Computed values

Within DFT-PBEsol, a lead substitutional on silver (Pb_{Ag}) (3-fold site) in Ag₂VAsO₆ [P1̄, triclinic] (on 1 of 8 sublattice sites) is found to have an a of 6.324 angstrom, a lattice parameter b of 6.470 angstrom, a lattice parameter c of 7.180 angstrom, an average distance from the impurity site to the 2 nearest atoms of 2.441 angstrom and a volume change per atom of 0.156 %.